| Crystal | Space group | Case | Method | Remark | Result |
|---|---|---|---|---|---|
| CuNi₆Co | P4/mmm | Zn_Ni (next to 4 Co and 8 Ni), 1 in 24 | PBEsol+DMFT | - | maximum dynamically screened moment of a d shell in the paramagnetic state 1.306 Bohr magnetons; largest instantaneous d-shell moment m_inst 1.747 Bohr magnetons |
| Zn₂AgMg₄Sr | R3̄m | In_Ag, 1 in 4 | MS-B86bl | doubtful: it includes the strain energy of another functional's geometry | energy of substitution 0.36 eV |
| FeLaGe₃ (100) surface | I4mm | 4.3 Å film | AM05 | - | work function Φ 3.80 eV |
| BaZnCr2O8 | R-3 | neutral Ba vacancy, 48-atom cell | r2SCAN+rVV10 | - | M_tot per cell 2 Bohr magnetons; maximum atom-resolved spin moment 0.131 Bohr magnetons |
| CuPd₅As | P4/mmm | Ge_As, 1 in 4 | r2SCAN | - | density of electronic states g(E) within roughly 0.4 eV on either side of the Fermi level 0.573 states/eV per atom |
| AlIn₃Sc₃N₇ | R3m | Ti_Sc (site 1 of 3), 1 in 9 | r2SCAN+SOC | - | energy of substitution 1.01 eV |
| FeKCl₄ (001) surface | P2₁/c | 14.6 Å film | LDA | - | maximum atom-resolved spin moment 3.852 Bohr magnetons |
| MnSn2 | I4/mcm | Be substituting for Sn, 1 in 16 | r2SCAN | doubtful | energy of substitution 0.96 eV |